Calculated properties

| formula | space group | system | theory | remark | principal ¹⁷O hyperfine value (smallest in size) [MHz] | principal ¹⁷O hyperfine value (middle in size) [MHz] | principal ¹⁷O hyperfine value (largest in size) [MHz] | core-polarization part of the isotropic ¹⁷O hyperfine coupling [MHz] |
|---|---|---|---|---|---|---|---|---|
| α-quartz silica | P3221, no. 154 | copper on the silicon site (Cu_{Si}), charge -1, spin 1, about C2 symmetry, nucleus: O with 2 Si at 1.60 to 1.62 Å, 4.33 Å from the atom with the most spin, mean of 2 alike | HSE06 | - | -2.36 | -2.47 | -4.62 | 0.48 |
| monoclinic hafnium oxide | - | gold on the hafnium site (Au_{Hf}), charge 0, spin 1/2, about C1 symmetry, nucleus: O with 1 Au at 1.98 Å and 2 Hf at 2.09 to 2.13 Å, 2.77 Å from the atom with the most spin | HSE06 | this charge is never the stable one | -2.24 | -2.34 | -12.3 | 2.57 |
| α-Al2O3 | R-3c | C on O's site next to a vacancy of O, charge +1, spin 1/2, about C1 symmetry, nucleus: O with 4 Al at 1.86 to 1.98 Å, 2.79 Å from the atom with the most spin | HSE06 | - | -18.0 | -18.0 | -33.4 | 3.68 |